r2SCAN+rVV10 run on tetragonal Ti₂ReTl (space group No. 129) finished: formation energy from the elements = -0.16 eV per atom
rev-vdW-DF2 run on Bi2TeS2 (space group P321) finished: cell volume per atom = 30.2 A^3/atom